Computed values

DFT (PBE) run on PbZrO3 (lead zirconium oxide) (space group P4mm, #99), +2.4% (100) biaxial strain finished: conduction-band effective mass = 0.33 m_e
DFT (PBE) run on Cu-Pt-Ga compound Cu6PtGa (space group P4/mmm, #123), -1% (110) biaxial strain finished: V/N = 12.8 Å3/atom
DFT (PBE) run on Na2SrSnO4 (sodium strontium tin oxide) (space group P-6m2, #187), -0.8% axial strain in the [0001] direction finished: ΔE vs. the undeformed cell = 0.487 meV/atom, uniaxial normal stress (compression negative) = -1.027 GPa
r2SCAN meta-GGA run on ordered Ge1.5Si1.5N4 (space group Cc, #9) finished: conduction-band effective mass = 0.37 m_e
r2SCAN meta-GGA run on ordered Ga0.5Al0.5P0.75Sb0.25 (space group Pm, #6) finished: lowest optical-branch frequency at the BZ center (negative for an imaginary mode) = 71.13 1/cm
r2SCAN meta-GGA run on ordered Al0.75In0.25As (space group P-43m, #215) finished: V/N = 24.1 Å3/atom
DFT (PBE) run on Ag-In-Sn compound Ag6InSn (space group P4/mmm, #123) finished: average DOS within approximately ±0.2 eV of the Fermi level = 0.258 states/eV per atom
DFT (PBE) run on SrSnHf2O6 (space group P4/mmm) finished: V/N = 14.2 Å3/atom
r2SCAN meta-GGA run on ScInAl2N4 (space group P4/mmm) finished: Voigt–Reuss–Hill shear modulus = 159.3 GPa, polycrystalline Young's modulus (Hill) = 387.2 GPa, C11 = 468.9 GPa, C12 = 54.02 GPa, C13 = 156.2 GPa
PW91 run on tetragonal BaTiO3 (space group P4mm, #99), +0.8% (100) biaxial strain (remark: doubtful: it includes the strain energy of another functional's geometry) finished: ΔE vs. the undeformed cell = -4.958 meV/atom
SevenNet-0+D3(BJ) (machine-learned potential) run on MgZr2O5 (space group Cmcm) finished: V/N = 13.7 Å3/atom
HSE06@PBE run on ZrHf2S6 (zirconium hafnium sulfide), atomically thin sheet finished: theoretical electronic band gap = 2.09 eV